Simulation summary

theta-aluminum oxide, Mg_Al–Si_Al complex, charge -1, spin 1/2, on the Al site with 4 O at a mean 1.77 Å and the Al site with 6 O at a mean 1.93 Å, about C1 symmetry, nucleus: Al with 6 O at 1.86 to 2.00 Å, 3.27 Å from the atom with the most spin | DD-PBE0 on HSE06 geometries (remark: this charge is never the stable one; the isotropic part lacks core polarization) | isotropic ²⁷Al HFCC 44.0 MHz | axial part b of the aluminum-27 hyperfine interaction (A∥ = A_iso + 2b) 2.21 MHz